Simulation summary

* pristine rutile TiO₂(110), surface Ti atom (bonded to 4 O, and to 2 F of the adsorbate; 1.2 Å below the adsorbate-free surface's top heavy atom; Ti-O 1.82 to 2.00 Å, Ti-adsorbate F 1.87 to 2.13 Å) beside reacted MoF6 (split into F4MoO (with O from the slab, on O and Ti) and 2 × F (on Ti)), surface coverage 0.87 nm⁻²: r2SCAN ΔSCF on r2SCAN+rVV10 geometries (remark: its lab check passed, but had no case like this; other products may be lower; less sure for a transition metal in a compound) initial-state contribution to the Ti 2p3/2 core-level shift relative to the substrate peak 0.34 eV